Calculated properties

Q: What does HSE06 hybrid DFT give for Ag1 Ga1 Mg2 S4 (space group I-42m)?
A: The calculated band gap is 3.31 eV.

Q: What does v2-sregTM give for the face-centered cubic iridium(311) surface (slab thickness = 10.4 Å)?
A: The calculated band gap is 0.00 eV.
Experiment gives bulk Ir (fcc, Fm-3m) a band gap of 0 eV (a metal, no gap).

Task: estimate the HSE06 hybrid DFT result for Ag9Cu (space group P4/m).
Answer: calculated band gap 0.00 eV

Task: estimate the HSE06 hybrid DFT result for the Ag1 Y3 Zn2(110) surface (space group P4/mmm) (slab thickness = 5.0 Å).
Answer: calculated band gap 0.00 eV